DFT results

With PET-OMat-S (machine-learned potential), we obtain for the (001) facet of MnP-type nickel monosilicide (13.8 Å film) a surface energy of 1.80 J/m². Calculations on the (010) facet of M-yttrium tantalate (11.1 Å film) with GGA-PBE yield a surface energy of 1.24 J/m². Calculations on the (110) surface of cubic Cs3AlF6 (Fm-3m) (6.5 Å film) with r²SCAN yield a surface energy of 0.25 J/m². Calculations on the (110) facet of OsRhAl<sub>2</sub> (Fm-3m, No. 225) (12.7 Å film) with PET-OMat-S (machine-learned potential) yield a surface energy of 2.18 J/m². With PET-OMat-S (machine-learned potential), we obtain for the (001) facet of InGaBi<sub>2</sub> (P-4m2, No. 115) (9.6 Å film) a surface energy of 0.17 J/m². Calculations on the (110) facet of chalcopyrite copper gallium selenide (3.9 Å film) with PET-OMAD-S (machine-learned potential) yield a surface energy of 0.35 J/m². With r2SCAN+D3(BJ)-ATM, we obtain for the (001) surface of Mo4GaS8 (F-43m) (4.8 Å film) (remark: doubtful: it includes the strain energy of another functional's geometry) a surface energy of 0.64 J/m². Calculations on the (100) surface of YAgSb2 (P4/nmm) (6.4 Å film) with GGA-PBEsol yield a surface energy of 1.06 J/m². With GGA-PBE, we obtain for the (100) surface of Si3C2Ge (I-4m2) (9.8 Å film) (remark: doubtful: it includes the strain energy of another functional's geometry) a surface energy of 0.97 J/m². Calculations on the (100) facet of MoNi<sub>3</sub> (Pmmn, No. 59) (4.2 Å film) with WC (remark: doubtful: it includes the strain energy of another functional's geometry) yield a surface energy of 2.48 J/m². Calculations on the (100) facet of ZrTiSi<sub>2</sub> (Pmn2<sub>1</sub>, No. 31) (5.6 Å film) with PET-MAD-S 1.6 (machine-learned potential) yield a surface energy of 1.97 J/m². With vdW-DF2, we obtain for the (100) facet of PbFCl-type SrFCl (6.2 Å film) (remark: doubtful: it includes the strain energy of another functional's geometry) a surface energy of 0.71 J/m². With PET-OMAD-S (machine-learned potential), we obtain for the (010) surface of TiIrSi2 (P21/m) (8.0 Å film) a surface energy of 1.58 J/m². Calculations on the (100) facet of NaMnP (P4/nmm, No. 129) (5.6 Å film) with DFT-LDA (remark: doubtful: it includes the strain energy of another functional's geometry) yield a surface energy of 1.38 J/m². Calculations on the (010) facet of yttrium niobate (P2/c, No. 13) (10.8 Å film) with r²SCAN (remark: doubtful: it includes the strain energy of another functional's geometry) yield a surface energy of 1.49 J/m². With GGA-PBEsol, we obtain for the (11-20) facet of BaCaF<sub>4</sub> (R-3m, No. 166) (8.3 Å film) a surface energy of 0.36 J/m². Calculations on the (001) facet of LaNiBN (P4/nmm, No. 129) (7.5 Å film) with r²SCAN (remark: doubtful: it includes the strain energy of another functional's geometry) yield a surface energy of 0.99 J/m². Calculations on the (110) surface of IrO2 (Pa-3) (6.9 Å film) with vdW-DF2 (remark: doubtful: it includes the strain energy of another functional's geometry) yield a surface energy of 2.00 J/m². With DFT-LDA, we obtain for the (010) surface of Mn3S2Se (Immm) (9.8 Å film) a surface energy of 0.47 J/m². With MEAM (force field), we obtain for the (001) facet of FeNi<sub>4</sub> (Immm, No. 71) (6.1 Å film) a surface energy of 2.04 J/m². With PET-MAD-S 1.6 (machine-learned potential), we obtain for the (110) surface of NiCuAl2 (P4/mmm) (8.3 Å film) a surface energy of 1.36 J/m². With PET-MAD-S 1.6 (machine-learned potential), we obtain for the (001) facet of face-centered cubic gold (22.4 Å film) a surface energy of 1.08 J/m². As measured, Au (fcc, Fm-3m) has a mean surface energy of 1.4 J/m². With GGA-PBEsol, we obtain for the (11-20) facet of AgCrTe<sub>2</sub> (P-3m1, No. 164) (6.3 Å film) a surface energy of 0.62 J/m². Calculations on the (100) facet of anhydrite (calcium sulphate) (Cmcm, No. 63) (7.0 Å film) with PET-OMAD-S (machine-learned potential) yield a surface energy of 0.27 J/m².